Simulation summary

- Ti5Pt3 (Im-3m), on the lattice of Ti5Rh3: HSE12 near-Fermi-level density of states (DOS, window half-width ≈ 0.2 eV) 0.492 states/eV per atom
- cesium rubidium lithium sulfide (CsRbLi2S2) (P4mm, no. 99): HSE06 hybrid DFT (remark: without LO-TO splitting) highest-frequency Γ mode without LO–TO splitting 390 cm⁻¹
- lutetium rhodium fluoride (LuRhF6) (R-3, no. 148): r2SCAN meta-GGA elastic stiffness coefficient c33 70.65 GPa, elastic stiffness coefficient c44 42.49 GPa, Poisson's ratio from the Hill-averaged bulk and shear moduli 0.084, aggregate compressional wave velocity V_P 2.973 km s⁻¹, polycrystalline transverse sound velocity 2.004 km s⁻¹, Debye temperature (elastic) 268.6 K
- calcium sulfide (CaS2) (I4/mcm, no. 140): r2SCAN meta-GGA direction-averaged hole mass m_h (harmonic mean) 0.463 m_e, isotropic shear modulus μ (Hill approximation) 38.15 GPa, Hill-averaged Young's modulus 94.54 GPa, elastic stiffness coefficient c11 106.3 GPa, elastic stiffness coefficient c12 68.52 GPa
- SnTiSi2O7 (C2, no. 5): optB88-vdW direction-averaged hole mass m_h (harmonic mean) 1.770 m_e
- tantalum titanium carbide (Ta5TiC3) (P3m1, no. 156): r2SCAN-L near-Fermi-level density of states (DOS, window half-width ≈ 0.2 eV) 0.441 states/eV per atom
- Au2AsPS8 (C2): r2SCAN+D3(BJ) (remark: without LO-TO splitting) highest-frequency Γ mode without LO–TO splitting 550 cm⁻¹
- Cd2Pb2S3Se (Pmm2, no. 25): r2SCAN meta-GGA heat of formation -0.59 eV per atom